Simulation summary

PbSn3Se4 in Pm, #6 by GLLB-SC => electron effective mass m* 0.22 m_e
GeI2 in R-3m, #166, sheet, number of layers: 2 by HSE06 hybrid DFT => electron effective mass m* 0.22 m_e
InGaSe3 in Cmc21, sheet, 1 layer by HSEsol => electron effective mass m* 0.25 m_e
YScAl2N4 in R3m by DFT (PBEsol) (remark: doubtful: the gap is so narrow that the bands may be inverted) => electron effective mass m* 0.30 m_e
RbNbI4Cl2 in P-1, #2 by DFT-LDA (remark: doubtful) => electron effective mass m* 1.18 m_e
SnPt2Se6 in P-31m, #162 by r2SCAN+D3(BJ) (remark: doubtful) => electron effective mass m* 0.57 m_e
S in C2/c, #15 by HSE06+D3(BJ) => electron effective mass m* 0.42 m_e
Pb3TeSeBr2 in P-1, #2 by optPBE-vdW => electron effective mass m* 0.28 m_e